First-principles data

Compound	Space group	System	Functional	Remark	Result
elementary step MoOCl$_4$* → MoCl$_4$* + O* on Si-terminated MoSi$_2$(10$\bar{1}$1) (hexagonal phase)	-	-	harmonic transition-state theory on rev-vdW-DF2	this method missed its lab check on barriers; the surface itself rearranges; it probably has a faster way to split; only an estimate, as no saddle converged; further bonds break past the saddle	log10 of the backward rate constant in s⁻¹ (300 °C, per site at unit coverages) 7.3
niobium phosphide NbP	No. 109	free-standing (112) slab, 0.66 nm thick,, [1$\bar{1}$0] transport at 300 K, 6 atomic planes, top and bottom surfaces differ, upper one terminated by Nb	r2SCAN	not checked against measurements; magnetic here, unlike the bulk, perhaps spuriously; functionals differ widely on its moments	ballistic conductance per width (Fermi level shifted by -0.2 eV) 1.71 G₀/nm; ballistic conductance per width (Fermi level shifted by -0.1 eV) 1.74 G₀/nm; ballistic conductance per width (Fermi level shifted by +0.1 eV) 1.10 G₀/nm; ballistic conductance per width (Fermi level shifted by +0.2 eV) 2.51 G₀/nm
N$_2$ adsorbate on a dried a-SiO$_2$ slab with strained, exposed Si and 1.4 free OH groups/nm²	-	intact molecule, surface coverage 0.69 nm^-2	rev-vdW-DF2//r2SCAN+rVV10	the same calculation in r2SCAN+rVV10 missed its lab check; one small patch, and a learned potential made the glass; the surface is metastable, as it has a lower form	adsorption energy (negative if bound) -0.18 eV
amorphous multicomponent oxide with In, Ga and Zn cations in a mole ratio of 1:3:6	-	Ga atom (bonded to 4 O; 3.33 Å from the defect) at interstitial H (charge -1; as H on metal; nearest metals Zn at 1.6 Å, Zn at 1.6 Å, In at 2.7 Å, Zn at 3.1 Å and Zn at 3.2 Å)	HSE06 on r2SCAN geometries	such values missed their lab check; a learned potential made the glass; usually not the lowest form at this charge; includes a lasting rearrangement of the glass	quadrupole coupling C_Q of ⁷¹Ga -23.3 MHz
aqueous cleavage of the Ga-O bond of Ga(OH)2(H2O)-OSn(OH)3 (a cluster model of an oxide of In, Ga, Zn or Sn, such as IGZO or ITO) by H2O2 (keeping its O-O bond)	-	3 additional explicit waters, etchant concentration 1 mol/L, via initial coordination of the entering group to the metal	r2SCAN-D4/SMD//B3LYP-D4	this method missed its lab check; the metal has fewer neighbors than in many solids, so may react far more easily than its film; the metal may hold too few waters; ωB97M-V's barriers on metals are below measured ones; forms with a further bridge, which can be much lower, were left out	Gibbs energy barrier at 25 °C (largest rise from the reactants or any minimum reached first) 59.6 kJ/mol; log10 of the Eyring rate per bond in s⁻¹ (25 °C, 1 mol/L of etchant) 2.3
the first transition state in the aqueous cleavage of the Si-O bond of Si(NHSiH3)(OSiH3)(OH)-OSiH3 (a cluster model of silicon oxynitride) by HF	-	3 further explicit waters, etchant at 1 mol/L, associative path; at this point: Si-F forms	ωB97M-V/SMD//B3LYP-D4	-	Si-O Wiberg bond order (bond to the leaving group) 0.69; intrinsic atomic orbital charge on the central Si 1.86 e; intrinsic atomic orbital charge on the leaving O -1.01 e; Si-F Wiberg bond order (forming bond) 0.20
unpassivated Pt(111) surface	-	reaction HfCl4 → HfCl3* + Cl* (dissociative adsorption), cell cross-section 1.07 nm² parallel to the surface	rev-vdW-DF2//r2SCAN+rVV10	not checked against measurements; its electronic state is in doubt	adsorption energy before reaction (negative if bound) -1.53 eV; reaction energy (from the separated reactants to the product) -1.45 eV
bare anatase TiO2(001)	-	etch step F2(g) → F (on 1 O and 2 Ti) + F (on 1 Ti) (F2 breaking its F-F bond), 1.28 nm² cell	HSE06-D3(BJ)//r2SCAN+rVV10	not checked against measurements	reaction energy (from the separated reactants to the product) -3.47 eV
diamond (C)	-	substitutional Cl dopant	DD-RSH-CAM	-	distance from the Cl atom to its nearest neighbour, C (charge -1) 1.71 Å; displacement of the Cl atom from the lattice site (charge -1) 0.42 Å; distance from the Cl atom to its nearest neighbour, C (charge -2) 1.71 Å; displacement of the Cl atom from the lattice site (charge -2) 0.47 Å
gas-phase dissociation ZrCl4(SMe2) → ZrCl4 + Me2S	-	-	B2GP-PLYP-D3(BJ)//ωB97X-D3(BJ)	not checked against measurements	bond dissociation energy at 0 K 0.88 eV
gas-phase reaction AlH(CH3)Br → Al(CH3)Br + H	-	-	r2SCAN+rVV10//PBE0-D3(BJ)	not checked against measurements	reaction enthalpy at 298 K 331.9 kJ/mol
CH$_3$CH$_2$CH$_2$CH$_3$_ads on ruthenium (0001)	-	-	optB88-vdW//rev-vdW-DF2	the same calculation in rev-vdW-DF2 missed its lab check on binding energies	harmonic free energy of adsorption at 10 Pa (200 °C) 0.50 eV; harmonic free energy of adsorption at 10 Pa (300 °C) 0.73 eV; harmonic free energy of adsorption at 10 Pa (400 °C) 0.96 eV
ytterbium-doped wurtzite AlN (33.3% of cation sites)	-	cell relaxed to zero stress, single Al$_{32}$Yb$_{16}$N$_{48}$ SQS, all units switched together via the layered hexagonal phase	HSE06 on r2SCAN+rVV10 geometries	4f levels left out	theoretical band gap (at the transition state) 2.64 eV
hydroxylated bixbyite Y$_2$O$_3$(111) surface with 3.1 bridging OH groups per nm²	-	C atom (in C3H9Si; bonded to 3 H and Si; one of 3 alike) of the adsorbed product of the step O-H* + SiMe3(NMe2) → O-SiMe3* + HNMe2, adsorption density 0.52 nm⁻²	PBEsol ΔSCF on r2SCAN+rVV10 geometries	not checked against measurements; the product may have lower forms	core-level C 1s binding-energy shift (relative to C bonded to 3 H and Si in gaseous SiMe3(NMe2)) -0.95 eV
gas-phase dissociative ionization e⁻ + AlBr3(PMe3) → AlBr3 + PMe3⁺ + 2 e⁻	-	-	r2SCAN-D4//ωB97X-D3(BJ)	not checked against measurements	thermochemical threshold energy at 0 K 9.16 eV
oxidation of the Ge–Si bond in the SiGe cluster model GeH(SiH$_3$)(OH)-SiH$_3$ by HO$_2$⁻ in water	-	3 extra explicit H2O, [etchant] = 1 M, multistep oxidation pathway	ωB97M-V/SMD//B3LYP-D4	this method missed its lab check; the change with temperature is unreliable; ωB97M-V's barriers for Ge and SiGe are far above those from measured etch rates	Gibbs energy barrier at 80 °C (largest rise from the reactants or any minimum reached first) 44.3 kJ/mol; log10 of the Eyring rate per bond in s⁻¹ (80 °C, 1 mol/L of etchant) 6.3
zinc-blende GaP	-	substitutional Ru on the Ga site	r2SCAN with HSE06 band edges	less sure for a partly filled d or f shell	transition level above valence band (+1/0) 0.81 eV; transition level below conduction band (+1/0) 1.44 eV; transition level above valence band (0/-1) 1.40 eV; transition level below conduction band (0/-1) 0.86 eV
OH⁻-mediated Sn–O bond scission in the SnO$_2$ model cluster Sn(OH)$_3$-OSn(OH)$_3$ in water	-	reactants plus 6 explicit H2O, etchant conc. 1 M, hydrolysis route	B3LYP-D4/C-PCM	this method missed its lab check; rough, as its top isn't a saddle; the metal has fewer neighbors than in many solids, so may react far more easily than its film; the metal may hold too few waters; ωB97M-V's barriers on metals are below measured ones; forms with a further bridge, which can be much lower, were left out	Gibbs energy rise at 25 °C (between the two points that set ωB97M-V's barrier) 30.9 kJ/mol
nickel silicide NiSi	No. 62	random substitution of silicon by germanium, Si-site fraction 6%, overall site fraction 3.1/100	PBEsol	-	density of states at the Fermi level 0.27 states/(eV atom)
the gas-phase dissociation AlF3(py)⁺ → AlF2(py) + F⁺	-	py: pyridine	ωB97M-V//ωB97X-D3(BJ)	not checked against measurements	dissociation energy at 0 K 14.09 eV
Co(0001) with 7.1 Cl/nm² on the terrace	-	etch step *CoCl + *Cl → CoCl2(g) (the Co is an adatom, and takes Cl from the terrace), simulation cell with a 0.84 nm² cross-section parallel to the surface	RPBE//r2SCAN+rVV10	not checked against measurements; the product is barely a minimum	reverse barrier (from the adsorbed products) 0.00 eV
La,P-codoped polar orthorhombic Hf$_{0.5}$Zr$_{0.5}$O$_2$ (Pca2₁) with 6.25% La and 6.25% P on the cation sites	-	zero stress, single Hf$_{14}$Zr$_{14}$La$_2$P$_2$O$_{64}$ SQS, single domain, axis 1 ∥ long axis, axis 3 ∥ P (fluorite reference)	HSE06	not checked against measurements; the polar phase is strongly distorted; a more distorted form of the stress-free polar phase is lower; functionals disagree widely	piezoelectric constant d33,f of a clamped film (along c) 1.28 pm/V
substitutional Ta at the Co site 0.2 Å below the Al/Co-terminated CoAl(110) surface	-	-	rev-vdW-DF2	-	height of Ta above the clean surface's top atoms -0.09 Å; displacement of Ta from the lattice site 0.11 Å; distance from Ta to the nearest Co 2.60 Å; distance from Ta to the nearest Al 2.65 Å; Bader charge of Ta 0.13 e; largest displacement of a host atom 0.32 Å
3C-SiC	No. 216	substitutional Co on the C site	DD-RSH-CAM	a lower state may be missing; a charge may not be stable; a further charge may be stable; this method missed its lab check	lowest stable charge -1 e